Simulation summary

transition-state theory on optB88-vdW//r²SCAN+rVV10 (no better than guessing on published processes) predicts that the initial uptake of trichloro(cyclopentadienyl)hafnium after the inhibitor (dimethylamino)trimethylsilane (100 Pa; a layer with a one-molecule gap in each cell wherever it stays) on clean Cu(111) vs. amorphous SiO2 with 4.1 OH/nm² (precursor at 10 Pa) (remark: r2SCAN+rVV10 missed its lab check on sticking probabilities; first steps on ideal surfaces, not a film's selectivity; one patch of a glass that a learned potential made; the limits are for a further step that takes 1 s or no time; the slab has a lower form; this approach missed its lab check on selectivity; uptake on SiO2 may be too high) has a lower limit of log_10[R_uptake(Cu(111))/R_uptake(SiO2)] at 150 °C of -5.3, a lower limit of log_10[R_uptake(Cu(111))/R_uptake(SiO2)] at 250 °C of -6.5, an upper limit of the common logarithm of the uptake rate on Cu(111) divided by that on SiO2, 150 °C of 3.6 and an upper limit of the common logarithm of the uptake rate on Cu(111) divided by that on SiO2, 250 °C of 3.8.